DFT results

When a Ti atom occupying an Al lattice site (Ti_Al) in copper dialuminide [I4/mcm] (θ-phase supercell with 96 lattice sites) is calculated with r2SCAN, the Ti site moment, m(Ti) is 0.14 μ_B.
We ran r2SCAN on titanium replacing ruthenium at the fault corresponding to the peak of the [001](110) GSFE curve of ruthenium monoaluminide [Pm-3m] (remark: this method probably overstates the magnetism) and found that its magnetic moment of the titanium atom on the lattice site closest to the fault is 0.03 μ_B and its local magnetic moment on Ti in the bulk-like region away from the fault is 0.00 μ_B.
We ran r2SCAN on interstitial Ti in WSi2 [I4/mmm] and found that its Ti site moment, m(Ti) is 0.0 μ_B, its Ω_rel is 24.7 Å³, its shortest Ti-Si interatomic distance is 2.32 Å and its shortest Ti-W interatomic distance is 2.46 Å.
We ran r2SCAN on the Ti-Ti pair (Ti on Cu's site) in Cu [Fm-3m] (108-site supercell, 3.56 Å apart, on lattice sites 3.57 Å apart, sharing 4 host neighbours) and found that its Ti site moment, m(Ti) is 0.00 μ_B.
When Ti_Au at the ISF on the (111) plane in gold [Fm-3m] is calculated with r2SCAN, the magnetic moment of the titanium atom on the lattice site closest to the fault is 0.72 μ_B and the local magnetic moment on Ti in the bulk-like region away from the fault is 0.68 μ_B.
When Ti on Ni's site at the antiphase boundary on (110) in NiAl [Pm-3m] (with a shift of 1/2[1-11], after sliding sideways from the ideal structure) is calculated with r2SCAN, the local magnetic moment on Ti in the bulk-like region away from the fault is 0.92 μ_B.